## Ni10AlGaAs2 (space group I4/mmm, No. 139)
HSE06 results
remark: doubtful: it includes the strain energy of another functional's geometry
energy of mixing from Ni5GaAs and Ni5AlAs in the P4/mmm structure: 0.669 meV/atom